Compound	Space group	System	experimental value	Theory	Remark	Result
MgHg$_2$ZnTe$_4$	P3m1, no. 156	-	-	hybrid DFT (HSE06)	-	theoretical max. energy gap near E$_F$ 0.932 eV; theoretical energy gap between occupied and unoccupied states 0.932 eV
Ba2LaNbO6	C2/m	Ag substituting for Nb, 1 in 4	-	hybrid DFT (HSE06)	doubtful	theoretical max. energy gap near E$_F$ 1.931 eV
stannite-type Cu$_2$HgSnSe$_4$	-	Sn-site In, site fraction 1/5	undoped Cu2HgSnSe4 (stannite, I-42m): band gap = 0.17 eV (300 K, direct)	hybrid DFT (HSE06)	-	theoretical max. energy gap near E$_F$ 0.330 eV; theoretical energy gap between occupied and unoccupied states 0.000 eV
GaAl$_3$P$_2$As$_2$	P$\bar{4}$m2, no. 115	neutral Al antisite on the As site, simulation box of 32 atoms	-	DD-RSH-CAM	-	theoretical max. energy gap near E$_F$ 0.477 eV; theoretical energy gap between occupied and unoccupied states 0.000 eV; largest single-site spin moment (m$_{max}$) 0.000 μB
CdZn$_2$S$_3$	Imm2, no. 44	-	-	hybrid DFT (HSE06)	-	theoretical max. energy gap near E$_F$ 2.767 eV; theoretical energy gap between occupied and unoccupied states 2.767 eV
K2AsHF6	P1	-	-	hybrid DFT (HSE06)	-	theoretical max. energy gap near E$_F$ 6.577 eV; theoretical energy gap between occupied and unoccupied states 6.577 eV
Ca$_4$TiN$_4$	P$\bar{1}$, no. 2	Ti-site Bi, site fraction 1/4	-	r²SCAN0	-	theoretical max. energy gap near E$_F$ 2.217 eV; theoretical energy gap between occupied and unoccupied states 2.217 eV; total spin moment per cell 1 μB; largest single-site spin moment (m$_{max}$) 0.434 μB
Mg$_3$BN$_3$	P4/mmm, no. 123	Mg-site Na (5-fold site), site fraction 1/24	-	DD-RSH-CAM	doubtful: a hybrid seldom loses a moment, so this one has probably kept a false state from its start	theoretical max. energy gap near E$_F$ 1.384 eV; theoretical energy gap between occupied and unoccupied states 0.000 eV; total spin moment per cell 0.000 μB; largest single-site spin moment (m$_{max}$) 0.151 μB
Cu$_2$InAlO$_4$	Imm2, no. 44	In-site Zn, site fraction 1/4	-	PBE0-1/3	doubtful: the cell isn't fully relaxed	theoretical max. energy gap near E$_F$ 1.664 eV; total spin moment per cell 1 μB; largest single-site spin moment (m$_{max}$) 0.601 μB
Al$_6$P$_5$Sb	C2, no. 5	-	-	hybrid DFT (HSE06)	-	theoretical max. energy gap near E$_F$ 1.772 eV; theoretical energy gap between occupied and unoccupied states 1.772 eV
InGaZnO4	R3m	neutral Zn interstitial, 28-atom cell	undoped InGaZnO4 (phase not stated): band gap = 3.4 eV	LMBJ	-	theoretical max. energy gap near E$_F$ 2.448 eV; theoretical energy gap between occupied and unoccupied states 0.372 eV
ScInN$_2$	Pmmm, no. 47	neutral N vacancy defect (next to 6 Sc), simulation box of 24 atoms	-	TM	-	theoretical max. energy gap near E$_F$ 0.656 eV; theoretical energy gap between occupied and unoccupied states 0.000 eV